GdMnSi (P4/nmm, tetragonal) by r2SCAN → reflectance at 450 nm 45 %, reflectance at 550 nm 47 %, reflectance at 633 nm 46 %, reflectance at 650 nm 46 %
Sc6RhSe2 (P-62m) by r2SCAN → reflectance at 450 nm 35 %, reflectance at 550 nm 51 %, reflectance at 633 nm 55 %, reflectance at 650 nm 56 %
La3RuTl (P63/m, hexagonal) by r2SCAN → reflectance at 450 nm 48 %, reflectance at 550 nm 48 %, reflectance at 633 nm 57 %, reflectance at 650 nm 58 %
vanadium (V) (Pm-3n, cubic) by r2SCAN → reflectance at 450 nm 53 %, reflectance at 550 nm 61 %, reflectance at 633 nm 61 %, reflectance at 650 nm 61 %
CrMn5Co2 (I4/mmm, tetragonal) by r2SCAN → reflectance at 450 nm 55 %, reflectance at 550 nm 52 %, reflectance at 633 nm 53 %, reflectance at 650 nm 53 %
MgCoGe (P4/nmm, tetragonal) by r2SCAN → reflectance at 450 nm 39 %, reflectance at 550 nm 43 %, reflectance at 633 nm 46 %, reflectance at 650 nm 49 %
HfZr3Ge2C2 (P3m1, trigonal) by r2SCAN → reflectance at 450 nm 51 %, reflectance at 550 nm 52 %, reflectance at 633 nm 51 %, reflectance at 650 nm 51 %
La2PdPt3Al4 (P-4m2) by r2SCAN → reflectance at 450 nm 49 %, reflectance at 550 nm 55 %, reflectance at 633 nm 60 %, reflectance at 650 nm 62 %
ZrIr2Zn (P4/mmm) by r2SCAN → reflectance at 450 nm 48 %, reflectance at 550 nm 55 %, reflectance at 633 nm 54 %, reflectance at 650 nm 53 %
Mo2RuPd (I4/mmm, tetragonal) by r2SCAN → reflectance at 450 nm 66 %, reflectance at 550 nm 67 %, reflectance at 633 nm 66 %, reflectance at 650 nm 66 %
ThIrGa (P-62m, hexagonal) by r2SCAN → reflectance at 450 nm 50 %, reflectance at 550 nm 46 %, reflectance at 633 nm 52 %, reflectance at 650 nm 53 %
Ca2Au2Sn3 (C2/m, monoclinic) by r2SCAN → reflectance at 450 nm 58 %, reflectance at 550 nm 60 %, reflectance at 633 nm 62 %, reflectance at 650 nm 62 %